Formula & Space group & System & Method & Remark & Result \\
\hline
zinc(II) oxide (ZnO) & - & phosphorus-for-oxygen substitution, q = -1, w/o free-carrier scattering, directional avg. & PBEsol (partly with r²SCAN force constants) + T-matrix and Boltzmann transport & the same calculation in r2SCAN missed its lab check on dopants that give free carriers; the defect's scattering is probably a little low; the change in the bonds probably reaches beyond the atoms calculated & lattice thermal conductivity (LTC) with 1 × 10^17 defects/cm^3 at T = 300 K 46.4 W/m-K; 300 K lattice thermal conductivity at a defect density of 1E18 cm-3 46.1 W/m-K; lattice heat conductivity for 1 × 10¹⁹ defects per cubic centimeter at 300 K 43.5 W/m-K; k$_{ph}$ (300 K, defect conc. 1e20 cm⁻³) 31.9 W/m-K; κ$_L$ at 300 K with 1 × 10²¹ defects/cm³ 15.3 W/m-K \\
antipolar orthorhombic (Pbca) Hf0.5Zr0.5O2 with Ce on 6.25% of the cation sites & - & clamped to the polar phase's (001) plane at +2% biaxial strain, in its own lowest orientation, one quasi-random Hf15Zr15Ce2O64 cell & LDA & not checked against measurements & calculated E$_g$ (counting any defect levels) 2.2 eV \\
AlSb & F-43m & interstitial Co & r²SCAN+rVV10 with HSE06 band edges & a lower state may be missing; such peaks were too low in GaN & photoluminescence peak energy for radiative recombination of a valence-band hole with the defect in charge state 0 1.12 eV \\
Ge(100)-(2×1) with mixed OH/H termination, one OH and one H on every dimer, all OH on a common side of the row & - & etch step (*Ge)2(*GeH)Ge(OH) + HF(g) + H2O(g) → (*Ge)2(*GeH)GeF + H2O(g) + H2O(g) (HF replacing OH, with H2O as the proton's relay), at a site where one Ge atom starts bonded to O at 1.80, Ge at 2.44, Ge at 2.45, Ge at 2.51 Å, 1.28 nm² cell & transition-state theory on RPBE//r²SCAN+rVV10 & r2SCAN+rVV10 missed its lab check on barriers; the products lie above the transition state & log10 of the surface reaction rate constant in s⁻¹ at 25 °C, from the adsorbed state 4.3; log10 of the surface reaction rate constant in s⁻¹ at 250 °C, from the adsorbed state 7.7; log10 of the surface reaction rate constant in s⁻¹ at 600 °C, from the adsorbed state 9.5 \\
gas-phase reaction Co(CO)2(NO)(PMe3) → Co(CO)(NO)(PMe3) + CO & - & - & ωB97M(2)//PBE0-D3(BJ) & this method missed its lab check; the functionals disagree widely; far from the other functionals & bond dissociation enthalpy at 298 K 295.8 kJ mol⁻¹ \\
free-standing HfO$_2$ slab (parent phase: tetragonal P42/nmc, orientation: (101), cation layers: 6) & - & bare slab with 2 Gd replacing surface-layer Hf and 1 oxygen vacancy per 45 Å² in-plane cell, indices in the 3.6 × 3.6 × 5.2 Å basis & one-shot HSE06 on r²SCAN+rVV10 orbitals and geometries & not checked against measurements; the doped film is only metastable & E$_{sol}$ vs. Gd$_2$O$_3$ (bixbyite, consumed) and HfO$_2$ (monoclinic, released) -0.975 eV per Gd \\
bare (110) face of RuAl & - & surface Ru atom (bonded to H, 6 Al and 4 Ru, and to C of the adsorbate; level with the adsorbate-free surface's top heavy atom) beside reacted SiMe3(NHSiMe3) (split into C5H16NSi2 (on Ru) and CH3 (on Ru)), coverage 1.00 × 10¹⁴ cm⁻² & r²SCAN+rVV10 & other products may be lower & d(Ru–H) 1.80 Å; smallest bond length d(Ru–Al) 2.55 Å; longest Ru–Al bond length 2.64 Å; smallest bond length d(Ru–Ru) 2.84 Å; Ru-Ru bond length (max) 3.04 Å; Ru–C(ads) bond length 2.28 Å \\
cleavage of the Si–O bond in the Ga silicate model cluster Si(OH)$_3$-OGa(OH)$_2$(H$_2$O) by aqueous H$_3$PO$_4$ & - & 3 additional explicit water molecules, 1 M etchant, associative mechanism & ωB97M-V/C-PCM//B3LYP-D4 & this method missed its lab check; in ωB97M-V/SMD it lies below a neighboring minimum, so is no barrier from that side; includes the metal's uptake of water; the metal may hold too few waters; forms with a further bridge, which can be much lower, were left out & ΔG$_{TS2}$ relative to the free reactants (Si-O breaking, T = 25 °C) 32.7 kJ mol⁻¹ \\
O$_2$ adsorbed on the α-cristobalite SiO$_2$ (101) surface (4.9 single silanols nm⁻²) & - & associative (non-dissociative) adsorption at 0.61 nm⁻² & HSE06-D3//r²SCAN+rVV10 & the same calculation in r2SCAN+rVV10 missed its lab check & E$_{ad}$ (negative values indicate attraction to the surface) -0.11 eV \\
Si$_{0.5}$Ge$_{0.5}$(100)-(2×1), with one F on each dimer atom & - & etch step F2(g) → F (on a further Si) + F (on its neighbour Ge and a further Si), with the surface's Ge-Si parted (the first reaction of F2 near the Ge-Ge back bond of (*Ge)GeF3; once the site has reacted with 2 F2), simulation cell with a 1.22 nm² cross-section parallel to the surface & rev-vdW-DF2//r²SCAN+rVV10 & not checked against measurements; one random arrangement of the alloy & binding energy of the reactant on the surface before reaction (negative if bound) -0.09 eV; energy of reaction, separated reactants to product -5.65 eV \\
interstitial Ge solute atom in hydrogenated amorphous silicon carbonitride SiCN:H (39% H) & - & averaged over the lowest-energy site in each cell & r²SCAN+rVV10 on r²SCAN geometries & not checked against measurements; the glass is a bond-switching model & E(+2/0) - E$_{VBM}$ 0.66 eV \\
bare monoclinic ZrO2(-111) & - & ordered monolayer of the phosphonic acid C2H7O3P (R-PO(OH)2 → RPO3H* + H*, R = ethyl, H* on a surface anion), 2.25 molecules per nm², 1 per cell & BEEF-vdW on rev-vdW-DF2 geometries & not checked against measurements; protons moved, so the layer isn't quite the equation's product & reaction energy per molecule relative to the uncoated surface and gas-phase molecules (negative = favorable) -2.89 eV \\
an isolated pair of neutral La and Lu atoms & - & lowest electronic state found, relative to the separate atoms & scalar-relativistic ωB97M-V & not checked against measurements & interatomic potential energy U(r) at r = 1.5 Å 36.10 eV; interatomic potential energy U(r) at r = 1.6 Å 24.06 eV; interatomic potential energy U(r) at r = 1.8 Å 10.41 eV; interatomic potential energy U(r) at r = 2 Å 3.553 eV; interatomic potential energy U(r) at r = 2.2 Å 0.517 eV; interatomic potential energy U(r) at r = 2.4 Å -0.708 eV \\
the aqueous conversion of [Ca(C2H3O2)(H2O)6]⁺ (dodecahedral, singlet, ligand bound by 2 carboxyl O) to [Ca(C2H3O2)(H2O)7]⁺ (square antiprismatic, singlet, ligand bound by 1 carboxyl O) & - & balanced by liquid water; ligand, in any protonation state: acetate & ωB97M-V/SMD//B3LYP-D4 with no outer waters & not checked against measurements & standard Gibbs free energy change at 25 °C 7.1 kJ mol⁻¹ \\
N_O point defect in a-SiO$_2$ sandwiched by Pt(111) contacts & - & interface 1, 1.3 Å from the electrode's outermost plane, site bonded to 2 Pt and 1 Si, 9.9×10¹³ /cm² & LAK & one site in one model; run without spin; only its sign was checked against measurements & electron Schottky barrier shift (positive if the effective work function rises) -0.15 eV \\
isolated neutral He–Ca diatomic system & - & pair energy minus the sum of the isolated-atom energies, lowest state found & scalar-relativistic MP2 & not checked against measurements & interatomic potential energy U(r) at r = 2 Å 0.843 eV; interatomic potential energy U(r) at r = 2.2 Å 0.598 eV; interatomic potential energy U(r) at r = 2.4 Å 0.440 eV; interatomic potential energy U(r) at r = 2.6 Å 0.322 eV; interatomic potential energy U(r) at r = 2.8 Å 0.231 eV; interatomic potential energy U(r) at r = 3 Å 0.162 eV \\